Computed values

| Compound | Case | Method | Remark | Result |
|---|---|---|---|---|
| substrate-free ZrO₂ film 6 cation layers thick, cut parallel to the (100) plane of the monoclinic P21/c crystal | O → NH substitution, 2 per 28 Å² on each side | r2SCAN+rVV10 | not checked against measurements | specific surface energy (mean of both faces, relative to the crystal and free NH3 and H2O at 0 K) 3.0 J m⁻²; energy with respect to the bulk monoclinic (P21/c) phase and isolated NH₃ and H₂O molecules at 0 K 857.5 meV per cation; surface functionalization energy per O replaced by NH (from the bare film, reactant NH₃, byproduct H₂O, negative if downhill) 0.886 eV |
| vacuum-separated HfO₂ (112) slab containing 8 cation planes and constructed from the tetragonal structure (space group P42/nmc) | indexed with a = 3.6 Å, b = 3.6 Å, c = 5.2 Å, 1 × (O → 2 F) per 36 Å² surface cell on each side | r2SCAN+rVV10 | not checked against measurements; it may have no barrier to the lower form; only metastable | specific surface energy (mean of both faces, relative to the crystal and free HF and H2O at 0 K) 0.5 J m⁻²; energy with respect to the bulk monoclinic (P21/c) phase and isolated HF and H₂O molecules at 0 K 281.6 meV per cation; surface reaction energy for HF on the bare film, per O swapped for 2 F with H₂O eliminated (negative if downhill) -3.507 eV; E − E_min (E_min: lowest energy found for this film) 60 meV per cation; absolute vacuum-level difference between the two surfaces 0.02 eV; change in ionization potential relative to the bare film (from the bulk VBM, averaged over both surfaces) 2.86 eV |